Q: What does PBEsol on HSE06 geometries give for a molybdenum dopant on an aluminum site in AlN (charge +1, spin 1, about C3v symmetry, nucleus: Al with 4 N at 1.86 to 1.92 Å, 3.0 Å from the atom with the most spin, mean of 3 alike)?
A: The ²⁷Al nuclear quadrupole coupling constant (NQCC) is 5.89 MHz and the site spin magnetisation (Voronoi-cell integration) is 0.013 electrons.